Computed values

Formula & Symmetry & Theory & Result \\
\hline
orthorhombic Mg$_6$Ni$_5$ & Immm, orthorhombic & DFT (r2SCAN) & orbital-resolved DOS at E$_F$ for Ni 3d (eV⁻¹ per Ni atom) 0.37 \\
orthorhombic CuAl$_3$ & Pnma, orthorhombic & DFT (r2SCAN) & orbital-resolved DOS at E$_F$ for Cu 3d (eV⁻¹ per Cu atom) 0.087; orbital-resolved DOS at E$_F$ for Al 3p (eV⁻¹ per Al atom) 0.22 \\
monoclinic NbVNi$_4$ & C2/m, monoclinic & DFT (r2SCAN) & orbital-resolved DOS at E$_F$ for Nb 4d (eV⁻¹ per Nb atom) 0.60; orbital-resolved DOS at E$_F$ for V 3d (eV⁻¹ per V atom) 0.95; orbital-resolved DOS at E$_F$ for Ni 3d (eV⁻¹ per Ni atom) 0.50 \\
cubic Y$_2$CoIr & Fm$\bar{3}$m, cubic & DFT (r2SCAN) & orbital-resolved DOS at E$_F$ for Y 4d (eV⁻¹ per Y atom) 0.25; orbital-resolved DOS at E$_F$ for Co 3d (eV⁻¹ per Co atom) 0.13; orbital-resolved DOS at E$_F$ for Ir 5d (eV⁻¹ per Ir atom) 0.22 \\
tetragonal Ru$_4$Rh$_4$Pt & I4/mmm, tetragonal & DFT (r2SCAN) & orbital-resolved DOS at E$_F$ for Ru 4d (eV⁻¹ per Ru atom) 0.97; orbital-resolved DOS at E$_F$ for Rh 4d (eV⁻¹ per Rh atom) 0.88; orbital-resolved DOS at E$_F$ for Pt 5d (eV⁻¹ per Pt atom) 0.40 \\
MgPd5 & Cmmm & DFT (r2SCAN) & orbital-resolved DOS at E$_F$ for Pd 4d (eV⁻¹ per Pd atom) 1.10 \\
tetragonal CrNi$_6$Al & P4/mmm, tetragonal & DFT (r2SCAN) & orbital-resolved DOS at E$_F$ for Cr 3d (eV⁻¹ per Cr atom) 1.15; orbital-resolved DOS at E$_F$ for Ni 3d (eV⁻¹ per Ni atom) 0.91; orbital-resolved DOS at E$_F$ for Al 3p (eV⁻¹ per Al atom) 0.15 \\
tetragonal La$_2$Co$_3$NiSi$_4$ & P$\bar{4}$m2, tetragonal & DFT (r2SCAN) & orbital-resolved DOS at E$_F$ for La 5d (eV⁻¹ per La atom) 0.66; orbital-resolved DOS at E$_F$ for La 4f (eV⁻¹ per La atom) 0.072; orbital-resolved DOS at E$_F$ for Co 3d (eV⁻¹ per Co atom) 0.68; orbital-resolved DOS at E$_F$ for Ni 3d (eV⁻¹ per Ni atom) 0.52; orbital-resolved DOS at E$_F$ for Si 3p (eV⁻¹ per Si atom) 0.29 \\
orthorhombic ScSe$_5$ & Cmcm, orthorhombic & r²SCAN+rVV10 & orbital-resolved DOS at E$_F$ for Sc 3d (eV⁻¹ per Sc atom) 0.13; orbital-resolved DOS at E$_F$ for Se 4p (eV⁻¹ per Se atom) 0.23 \\
monoclinic Ti$_2$NbMo & C2/m, monoclinic & DFT (r2SCAN) & orbital-resolved DOS at E$_F$ for Ti 3d (eV⁻¹ per Ti atom) 1.28; orbital-resolved DOS at E$_F$ for Nb 4d (eV⁻¹ per Nb atom) 0.79; orbital-resolved DOS at E$_F$ for Mo 4d (eV⁻¹ per Mo atom) 0.93 \\
monoclinic Ni$_2$Rh$_2$Zn$_3$ & C2/m, monoclinic & DFT (r2SCAN) & orbital-resolved DOS at E$_F$ for Ni 3d (eV⁻¹ per Ni atom) 0.97; orbital-resolved DOS at E$_F$ for Rh 4d (eV⁻¹ per Rh atom) 0.84; orbital-resolved DOS at E$_F$ for Zn 3d (eV⁻¹ per Zn atom) 0.016 \\
orthorhombic La$_2$CuAl$_3$ & Fmmm, orthorhombic & DFT (r2SCAN) & orbital-resolved DOS at E$_F$ for La 5d (eV⁻¹ per La atom) 1.34; orbital-resolved DOS at E$_F$ for La 4f (eV⁻¹ per La atom) 0.075; orbital-resolved DOS at E$_F$ for Cu 3d (eV⁻¹ per Cu atom) 0.16; orbital-resolved DOS at E$_F$ for Al 3p (eV⁻¹ per Al atom) 0.54 \\
orthorhombic La$_2$Ni$_8$As & Amm2, orthorhombic & DFT (r2SCAN) & orbital-resolved DOS at E$_F$ for La 5d (eV⁻¹ per La atom) 0.33; orbital-resolved DOS at E$_F$ for La 4f (eV⁻¹ per La atom) 0.044; orbital-resolved DOS at E$_F$ for Ni 3d (eV⁻¹ per Ni atom) 0.69; orbital-resolved DOS at E$_F$ for As 4s (eV⁻¹ per As atom) 0.033; orbital-resolved DOS at E$_F$ for As 4p (eV⁻¹ per As atom) 0.29 \\
rhombohedral Ag$_4$GeSb$_3$Te$_8$ & R$\bar{3}$m, rhombohedral & r²SCAN+rVV10 & orbital-resolved DOS at E$_F$ for Te 5p (eV⁻¹ per Te atom) 0.32 \\
monoclinic Ti$_6$CoPd$_5$ & C2/m, monoclinic & DFT (r2SCAN) & orbital-resolved DOS at E$_F$ for Ti 3d (eV⁻¹ per Ti atom) 1.19; orbital-resolved DOS at E$_F$ for Co 3d (eV⁻¹ per Co atom) 0.45; orbital-resolved DOS at E$_F$ for Pd 4d (eV⁻¹ per Pd atom) 0.28 \\
trigonal CmCuZnP$_2$ & P3m1, trigonal & DFT (r2SCAN) & Cm 6d partial density of states at the Fermi level per eV per Cm atom 0.075; Cm 5f partial density of states at the Fermi level per eV per Cm atom 0.004; orbital-resolved DOS at E$_F$ for Cu 3d (eV⁻¹ per Cu atom) 0.022; orbital-resolved DOS at E$_F$ for Zn 3d (eV⁻¹ per Zn atom) 0.001; orbital-resolved DOS at E$_F$ for P 3p (eV⁻¹ per P atom) 0.031 \\